Calculated properties

Q: What does DFT-PBEsol give for RhAgP₂O₈ in C2/m, #12 (+1% biaxial strain in the (001) plane) (remark: doubtful)?
A: The E(ε) − E(0) is 1.017 meV/atom and the half-trace of the in-plane stress tensor (compression negative) is 1.755 GPa.

Q: What does PET-MAD-S 1.6 (machine-learned potential) give for AuAg₈ in I4/mmm, #139 (+1.5% biaxial strain in the (001) plane)?
A: The E(ε) − E(0) is 1.881 meV/atom and the half-trace of the in-plane stress tensor (compression negative) is 1.081 GPa.